DFT results

| crystal | symmetry | functional | remark | total energy with respect to the P-4m2 structure [meV/atom] |
|---|---|---|---|---|
| M'-type yttrium tantalate | - | r²SCAN | doubtful: it includes the strain energy of another functional's geometry | -241.5 |
| HfZrS4 | P21/c | PET-OMAD-S (machine-learned potential) | - | -117.1 |